DFT results

formula; case; functional; remark; preferred charge state for Fermi level at VBM (β-Ga2O3) [e]; stable charge with the Fermi level at the CBM of β-Ga2O3 [e]
C on O's site near the interface of amorphous SiO2 on β-Ga2O3(-201); 3.2 Å into β-Ga2O3 from interface 1; HSE06; "one site in one model; shallow levels aren't counted; includes a wider rearrangement of the stack; its depth differs with its charge"; 6; -2